Simulation summary

* hafnium zirconate [Pc, #7], carbon-on-oxygen substitution next to a carbon-on-oxygen substitution, polar orthorhombic phase, Hf and Zr in alternate (001) planes, charge +2, on the O site with 2 Hf at 2.04 to 2.13 Å and 1 Zr at 2.17 Å and the O site with 2 Hf at 2.04 to 2.14 Å and 1 Zr at 2.17 Å: r2SCAN (remark: such values missed their lab check, which had only other elements) initial-state Zr 3d binding-energy shift from the perfect crystal (one atom 2.6 Å from the defect's centre) 0.29 eV, initial-state Zr 3d binding-energy shift from the perfect crystal (one atom 3.0 Å from the defect's centre) 0.54 eV, initial-state Zr 3d binding-energy shift from the perfect crystal (one atom 3.5 Å from the defect's centre) 0.44 eV
* In-Ga-O in the amorphous phase (In:Ga at. ratio 1:1), O atom (bonded to 3 In at 2.03 to 2.07 Å), defect-free, quenched sample 2: LAK on r2SCAN geometries (remark: such values missed their lab check; a learned potential made the glass) quadrupole coupling C_Q of ¹⁷O 4.77 MHz
* amorphous Ga-Zn oxide (Ga:Zn = 5:1), O atom (neighbours Ga at 1.88 Å (which has 4 O), Zn at 2.08 Å (4 O), Ga at 2.10 Å (4 O), Ga at 2.15 Å (6 O); 2.76 Å from the defect) at an O vacancy (charge +1; the missing O was bonded to 3 Ga and 1 Zn; nearest metals Ga at 1.6 Å, Ga at 1.9 Å, Zn at 2.6 Å, Ga at 2.8 Å and Ga at 3.6 Å): HSE06 on r2SCAN geometries (remark: not checked against measurements; a learned potential made the glass; this form is never the stable one in HSE06) isotropic ¹⁷O hyperfine coupling -35.8 MHz, principal ¹⁷O hyperfine value (smallest in size) -26.5 MHz, principal ¹⁷O hyperfine value (middle in size) -26.7 MHz, principal ¹⁷O hyperfine value (largest in size) -54.2 MHz
* near-interfacial H_i defect in the Al₂O₃-on-4H-SiC(0001) structure, 2.0 Å into the amorphous Al2O3 from interface 1, the Si face, (0001), of 4H-SiC against Al2O3, bonded to 1 O at charge +1, bonded to 2 Al at charge -1, Fermi level at the VBM of 4H-SiC, against H2 molecules: HSE06 (remark: one site in one model; not checked against measurements) formation energy (charge +1) -1.38 eV, formation energy (charge -1) 3.44 eV